| Crystal | Symmetry | Case | Theory | Remark | Result |
|---|---|---|---|---|---|
| Al(Me-amd)I2 adsorbed on Al-terminated Ni2Al3(10-11) | - | Me-amd: N,N'-dimethylacetamidinate | detailed balance with unit sticking on r2SCAN+rVV10//rev-vdW-DF2 | the same calculation in rev-vdW-DF2 missed its lab check on binding energies; an adsorbate has partly split; some starts fell apart, so it may be short-lived | log10 of the desorption rate constant in s⁻¹ at 200 °C -8.5; log10 of the desorption rate constant in s⁻¹ at 300 °C -3.3; log10 of the desorption rate constant in s⁻¹ at 400 °C 0.3 |
| amorphous SiO2 slab bearing 4.1 OH per square nanometer of surface | - | band of the C-C stretch of CH3 bonded to C (mixed with the N-C stretch of CH3 bonded to N; N-C stretch of CH2 bonded to C and N; the higher in wavenumber of 2 such; one mode per cell) at the reacting site after the step O-H* + (O)2Hf(NEtMe)2* → (O)3Hf(NEtMe)* + HNEtMe (earlier: Hf(NEtMe)4 binds at O-H and loses NEtMe as HNEtMe, then the grafted group loses NEtMe as HNEtMe to another O-H), slab model with a cell area of 1.5 nm² | rev-vdW-DF2 | one small patch, and a learned potential made the glass; the product may have lower forms | average length of the bonds undergoing the stretching vibration 1.528 Å |
| polar orthorhombic (Pca21) Hf0.5Zr0.5O2 with Gd on 12.5% of the cation sites and compensating vacancies on 3.12% of the O sites | - | clamped to the polar phase's (111) plane at +2% biaxial strain, in its own lowest orientation, one quasi-random Hf14Zr14Gd4O62 cell | HSE06 on r2SCAN+rVV10 geometries | not checked against measurements; the best-oriented polar phase is strongly distorted; 4f levels left out | calculated band-gap energy (counting any defect levels) 5.24 eV |
| amorphous Ga-Zn-O with Ga:Zn = 2:1 | - | O atom (bonded to 3 Ga; 3.14 Å from the defect) at interstitial H (charge +1; as a hydroxyl; nearest metals Ga at 2.5 Å, Zn at 2.6 Å, Ga at 3.2 Å, Zn at 3.3 Å and Ga at 3.3 Å) | r2SCAN | such values missed their lab check; a learned potential made the glass; includes a lasting rearrangement of the glass | ¹⁷O quadrupole coupling constant (C_Q) 5.93 MHz; η (EFG) 0.17 |
| 2H-AlN | - | complex formed by titanium at the aluminum position and germanium at the aluminum position (Ti_Al–Ge_Al), charge -1, spin 1/2, about Cs symmetry, nucleus: Al with 4 N at 1.80 to 1.91 Å, 3.05 Å from the atom with the most spin, mean of 2 alike | PBEsol on HSE06 geometries | the isotropic part lacks core polarization | ²⁷Al isotropic hyperfine coupling constant -1.47 MHz; b(²⁷Al) = (A∥ − A_iso)/2 0.48 MHz |
| Si3N4 on the polar planes of GaN | - | N vacancy (charge -1; 4.0 Å into the amorphous Si3N4 from the interface at the N face (000-1) of GaN; nearest its centre are Si at 1.3 Å, Si at 2.1 Å and N at 2.3 Å) in a stack | PBEsol on HSE06 geometries | atoms' shifts narrowly missed their lab check; one small model of the interface; a bond of the stack has broken | defect-induced N 1s BE shift in the initial-state approximation (one atom, 2.8 Å from the defect center) -0.35 eV; initial-state ΔBE(N 1s) due to the defect (single atom, lower ΔBE of 2 site types 3.0 Å from defect center) -0.38 eV; defect-induced ΔEB(N 1s) (initial state, averaged over 2 atoms 3.0 Å from the defect center, higher of 2 distinct values there) -0.24 eV; defect-induced Si 2p BE shift in the initial-state approximation (one atom, 3.0 Å from the defect center) -1.58 eV; initial-state ΔBE(Si 2p) due to the defect (single atom, lower ΔBE of 2 site types 3.1 Å from defect center) -0.35 eV; defect-induced initial-state Si 2p binding-energy shift for one atom 3.1 Å from the defect center (higher-valued of 2 site types at that distance) -0.12 eV |
| reaction HCl* → Cl* + H* on Al-terminated Al3Ta(110) precovered with 9.3 C per nm² | - | periodic surface cell of 1.4 square nanometres | rev-vdW-DF2 | the layer has a lower arrangement that the search missed; the barrier may be far too high, as the path may not begin at the reactant's lowest pose; the surface itself rearranges; the layer rearranges into a higher form than its reference, and a lower one may exist; the search may have missed a lower arrangement of the layer; may include a further rebuilding of the surface | Cl–H distance in the transition state, breaking bond 1.46 Å; TS imaginary mode frequency with a frozen slab (absolute value) 83 cm-1; ZPE correction to Ea,fwd -0.06 eV |
| amorphous Si3N4 with 4.3 NH2 and 4.3 NH per nm² | - | band of the antisymmetric C-H stretch of CH3 bonded to N (the 2nd highest in wavenumber of 3 such; 4 modes per cell) at the reacting site after the step N-H* + Hf(NMe2)4 → N-Hf(NMe2)3* + HNMe2, 1.2 nm² cell | r2SCAN+rVV10 | not checked against measurements; one small patch, and a learned potential made the glass; the product may have lower forms | infrared intensity per cell for polarization perpendicular to the surface 10 km/mol |
| adsorbed B on the stepped (10-15) face of Ru | - | B areal density 1.0 nm⁻², minimum-energy site | rev-vdW-DF2 | - | maximum host-atom displacement Δr_max 0.07 Å; host strain energy E_strain 0.10 eV |
| rearranged form of bare monoclinic HfO2(001), then modified (O replaced by S: 11.4 per nm²) | - | recoil ejection of Hf from the surface, kick along the outward normal to the Hf atom, which has 2 Hf-O and 5 Hf-S bonds to the surface and lies 1.36 Å below the highest atom, 1.06 nm² cell at 0 K | r2SCAN molecular dynamics | not checked against measurements | estimated outward kinetic energy of the ejected HfS2 after a recoil of 21.3 eV 0.35 eV; estimated outward kinetic energy of the ejected HfS3 after a recoil of 25.1 eV 5.26 eV |
| a 2-atom Ti cluster on Si(111), with one H on each top Si atom | - | lowest form found, including any reaction with the surface | HSE06+D3(BJ)//r2SCAN+rVV10 | the same calculation in r2SCAN+rVV10 missed its lab check; it reacts with the surface, and a lower structure may well be missing | energy per atom to break the cluster up completely into isolated adatoms on the surface 0.61 eV |
| Si0.5Ge0.5(100)(2×1) with one Cl per dimer atom | - | etch step Cl(g) → Cl (on the site's own Ge), with none of the surface's bonds parted, though Ge-Ge is stretched to 3.0 Å (the first reaction of Cl• near the Ge-Si dimer bond of (*Ge)2(*SiCl)GeCl), initial-state d(Ge–Cl) = 2.16 Å, d(Ge–Ge) = 2.44, 2.45 Å, d(Ge–Si) = 2.47 Å, 1.22 nm² surface cell | rev-vdW-DF2//r2SCAN+rVV10 | r2SCAN+rVV10 missed its lab check on barriers; another bond may react more easily; its electronic state is in doubt; one random arrangement of the alloy; semilocal DFT tends to lower or remove radicals' barriers; the etchant has already bound at the start; the saddle may be that of another motion | ETS − EIS 0.22 eV |
| Si–Si oxidation reaction between the HO2⁻ anion and the Si(SiH3)(OH)2–SiH3 molecular cluster model of silicon in water | - | with 2 extra water molecules treated explicitly, 1 mol L⁻¹ etchant, oxidation via a multistep mechanism | LC-ωPBE-D3(BJ)/SMD//B3LYP-D4 | this method missed its lab check | complexation free energy at 25 °C (reactant complex minus separated reactants) 1.5 kJ/mol; relative Gibbs energy of TS1 (Si-O formation, 25 °C, separated reactants taken as zero) 22.3 kJ/mol; Gibbs free energy of the intermediate (adduct) relative to the separated reactants at 25 °C 9.7 kJ/mol; Gibbs free energy of TS2 (Si–O formation, Si–Si and O–O cleavage, H transfer) relative to the separated reactants at 25 °C 36.7 kJ/mol; product-complex free energy at 25 °C, referenced to the free reactants -538.9 kJ/mol |
| HNMe2 adsorbed on Ge(110), with one H on each top Ge atom | - | non-dissociative adsorption, θ = 0.74 nm⁻² | r2SCAN+rVV10 | - | net atoms-in-molecules (Bader) charge on the adsorbate 0.01 e; E_vac(after adsorption) − E_vac(before adsorption) -0.36 eV |
| clean (-111) face of ZrO2 in the monoclinic phase | - | Si atom (in C3H9OSi; bonded to O and 3 C) of reacted SiMe3(OH) (split into C3H9OSi (on Zr) and H (on O)), adsorption density 0.75 nm⁻² | HSE06 ΔSCF on r2SCAN+rVV10 geometries | not checked against measurements; other products may be lower | core-level Si 2p3/2 binding-energy shift (relative to Si bonded to O and 3 C in gaseous SiMe3(OH)) -1.07 eV |
| gaseous InMe(PH3) | - | name: methyl(phosphine)indium | binary-encounter-Bethe (BEB) theory on G0W0 levels//ωB97X-D3(BJ) | not checked against measurements | total electron impact ionisation cross-section at 8 eV 0.297 Å²; total electron impact ionisation cross-section at 10 eV 1.00 Å²; total electron impact ionisation cross-section at 12 eV 1.90 Å²; total electron impact ionisation cross-section at 15 eV 3.75 Å²; total electron impact ionisation cross-section at 20 eV 6.87 Å²; total electron impact ionisation cross-section at 30 eV 10.8 Å² |
| sphalerite-type CdTe | - | complex formed by indium at the cadmium position and silver at the cadmium position (In_Cd–Ag_Cd), charge 0, atom: Ag with 4 Te at 2.78 to 2.82 Å, part of the defect | HSE06 ΔSCF on r2SCAN geometries | such values missed their lab check, which had only other elements | Ag 3d core-level binding energy shift relative to substitutional Ag on the Cd site in charge state -1 0.32 eV |
| beta-Ga2O3 | - | complex formed by magnesium at the gallium position and beryllium at the gallium position (Mg_Ga–Be_Ga), charge -1, spin 1/2, on the Ga site with 4 O at a mean 1.84 Å and the Ga site with 6 O at a mean 2.00 Å, about C1 symmetry, nucleus: Ga with 4 O at 1.83 to 1.86 Å, 3.36 Å from the atom with the most spin | HSE06 | the isotropic part lacks core polarization | ⁶⁹Ga isotropic hyperfine coupling -10.0 MHz; ⁶⁹Ga anisotropic hyperfine parameter b (A∥ = a + 2b) 0.47 MHz |
| gaseous Ti(CH3)(OOH)Cl2 | - | - | ωB97X-D3(BJ) | - | μ 2.44 D |
| GaSb | F-43m | stretched along [111] with all other stress components relaxed to a constant 2 GPa hydrostatic tension, stress and strain in excess of their hydrostatic values | RPBE | - | true stress σ at a tensile strain of 12.5% 4.85 GPa; true stress σ at a tensile strain of 13.8% 4.72 GPa; true stress σ at a tensile strain of 15% 4.35 GPa |
| α-Al2O3 | R-3c | complex formed by zinc at the aluminum position and gallium at the aluminum position (Zn_Al–Ga_Al), charge +1, spin 1, about C1 symmetry, nucleus: Ga with 6 O at 1.88 to 2.08 Å, part of the defect, 4.92 Å from the atom with the most spin | HSE06 | HSE06, which gave the structure, may spread the hole too far | nuclear quadrupole coupling constant (NQCC) of gallium-69 14.0 MHz; quadrupole asymmetry parameter 0.02; Voronoi spin population of the atom -0.001 electrons; s-projected spin magnetization within the atom's PAW sphere -0.002 electrons; PAW-sphere p spin population of the atom -0.002 electrons; atomic d spin population ρd (PAW sphere) 0.002 electrons |
| In-Ga-Zn oxide (amorphous, 2:3:1 metal atomic ratio) | - | Ga atom (bonded to 4 O; 2.43 Å from the defect) at an O vacancy holding two H (charge +2; as one H on metal and a hydroxyl; the missing O was bonded to 1 In, 2 Ga and 1 Zn; nearest metals Ga at 1.8 Å, Ga at 2.3 Å, In at 2.4 Å, Zn at 2.8 Å and Ga at 3.4 Å) | r2SCAN | such values missed their lab check; a learned potential made the glass | quadrupole interaction constant C_Q of the ⁷¹Ga nucleus 15.8 MHz; η (EFG) 0.64 |
| the reaction Hf(NH)F3* → Hf(NH)F2* + F* on Hf/N-terminated HfN(100) | - | - | optB88-vdW//rev-vdW-DF2 | the same calculation in rev-vdW-DF2 missed its lab check | Ea from the adsorbed reactant 1.34 eV |
| In-Ga-Zn oxide (amorphous, 1:4:1 metal atomic ratio) | - | O atom (bonded to 3 In at 2.03 to 2.22 Å), no defects, quench #4 | HSE06 on r2SCAN geometries | such values missed their lab check; a learned potential made the glass | ¹⁷O quadrupole coupling constant (C_Q) 4.05 MHz |
| fluorinated bixbyite In2O3(111), with 3.4 bridging F per nm² | - | C atom (in C5H7O2; bonded to H and 2 C) of reacted acetylacetone (enol) (split into C5H7O2 (on In) and H (on O)), coverage 0.56 per nm² | PBEsol ΔSCF on r2SCAN+rVV10 geometries | its lab check passed, but had no case like this; other products may be lower | EB(C 1s) (adsorbate-free surface E_vac = 0, calibrated to one experimental line) 289.62 eV |
| fluorite CaF2 | - | yttrium at the calcium position (Y_Ca), total magnetic moment 0 μB for q = +1 and 1 μB for q = 0 | r2SCAN | one charge is never the lowest (negative U); from an extrapolated curve; such values missed their lab check | structural relaxation energy of the q = 0 state from the atomic positions of the q = +1 state 1.35 eV; Huang–Rhys factor for lattice relaxation after the charge-state change +1 → 0, evaluated in charge state 0 31 |
| In-Ga-Zn oxide (amorphous, 2:1:3 metal atomic ratio) | - | Ga atom (bonded to 5 O; to 4 O without the defect; 3.41 Å from the defect) at interstitial H (charge -1; as a hydroxyl; nearest metals Zn at 2.4 Å, Ga at 2.5 Å, Ga at 2.5 Å, Ga at 2.6 Å and Zn at 3.3 Å) | r2SCAN | such values missed their lab check; a learned potential made the glass; metals trap two of the electrons, and in HSE06 such forms are almost never as stable as charge +1; includes a lasting rearrangement of the glass | quadrupole interaction constant C_Q of the ⁷¹Ga nucleus 15.8 MHz; η (EFG) 0.50 |
| NbAl3 | I4/mmm | vacancy-assisted vanadium migration, substituting for Al, as a complex with a vacant Al site | PBEsol on r2SCAN geometries | not checked against measurements | solute–vacancy binding enthalpy at 0 K (positive when the pair is bound) 0.37 eV |
| CH3N_ads → CH3_ads + N_ads on aluminum-terminated NiAl(100) | - | - | r2SCAN+rVV10//rev-vdW-DF2 | not checked against measurements | energy change of the surface reaction, each species adsorbed on its own -1.12 eV |
| a-ZrO2-coated a-Al2O3 | - | Zr atom (bonded to 6 O at 2.06 to 2.26 Å; 2.4 Å from the defect's centre; 4.7 Å into the amorphous ZrO2 from the interface) at an O vacancy (charge +2; 5.7 Å into the amorphous ZrO2 from the interface) in a stack | HSE06 | one small model of the interface; includes a wider rearrangement of the stack | IAO partial charge on Zr in the ground state 1.61 e |
| ZnF2(110) | - | ligand transfer F* + SiCl4 → Cl* + SiFCl3, which hands Cl to a top Zn atom (originally bonded to 5 F), in-plane supercell area: 1.65 nm2 | HSE06-D3(BJ)//r2SCAN+rVV10 | not checked against measurements | ΔE_min of the bound states found relative to the separated reactants -1.58 eV; reaction energy from the most stable bound state found to the separated products 0.85 eV |
| wurtzite GaN | P63mc | P on N's site next to interstitial Be, charge +2, Cs symmetry | r2SCAN | - | ⟨d(Be–N)⟩ over 3 N neighbors of the defect Be 1.699 Å; net spin magnetic moment 0 Bohr magnetons |